At the PBEsol on HSE06 geometries level, Si on N's site in β-Si3N4 (space group P63/m) (charge 0, spin 1/2, on the N site with 3 Si at a mean 1.73 Å, about C3h symmetry) (remark: this charge is never the stable one) shows a spin population summed over all N atoms of 0.35 electrons and a spin population summed over all Si atoms of 0.65 electrons.